Ge8Se7S (space group P-1) | r2SCAN, of the electrons alone, at long wavelengths | optical birefringence: 0.150 | n: 3.519
KSrNb2O6F (space group Immm, No. 71) | GLLB-SC | theoretical minimum direct gap minus fundamental gap from GLLB-SC: 0.63 eV